Q: What does r2SCAN meta-GGA give for PdSn2O6 in P42/mnm?
A: The net moment is 0.00 μB/atom.

Task: estimate the DFT (PBEsol) result for Cs<sub>6</sub>CdTl<sub>6</sub>Ge<sub>6</sub> in R-3, #148.
Answer: net moment 0.00 μB/atom

Q: What does r2SCAN meta-GGA give for Li<sub>2</sub>PtAl in F-43m, #216?
A: The net moment is 0.00 μB/atom.

Q: What does r²SCAN+rVV10 give for KZnAlAs<sub>2</sub> in P3m1, #156?
A: The net moment is 0.00 μB/atom.

Q: What does DFT (PBEsol) give for Ta<sub>2</sub>ZnC in P6<sub>3</sub>/mmc, #194?
A: The net moment is 0.00 μB/atom.

Task: estimate the r2SCAN meta-GGA result for Gd<sub>2</sub>AlSbO<sub>7</sub> in Imma, #74.
Answer: net moment 0.00 μB/atom

Task: estimate the r2SCAN meta-GGA result for InGa<sub>10</sub>N<sub>11</sub> in Imm2, #44.
Answer: net moment 0.00 μB/atom

Q: What does r2SCAN meta-GGA give for Ti5ZnB4N in Pmmm?
A: The net moment is 0.00 μB/atom.